Within DFT (PBE), Na<sub>2</sub>Li<sub>2</sub>B<sub>2</sub>O<sub>5</sub> (space group P1, No. 1) is found to have an average distance from Li to its 4 nearest neighbors of 2.083 Å.

LiCuHgI<sub>4</sub> (space group P222, No. 16) was studied in DFT (PBE), where its average distance from Li to its 4 nearest neighbors equals 2.793 Å.

Within DFT (r2SCAN), NaLiNb<sub>2</sub>O<sub>6</sub> (space group C2/c, No. 15) is found to have an average distance from Li to its 4 nearest neighbors of 1.993 Å and an average distance from Na to its 4 nearest neighbors of 2.352 Å.

Within DFT (PBEsol), NaLi<sub>3</sub>Ge<sub>8</sub>N<sub>12</sub> (space group Cm, No. 8) is found to have an average distance from Li to its 4 nearest neighbors of 2.152 Å and an average distance from Na to its 4 nearest neighbors of 2.305 Å.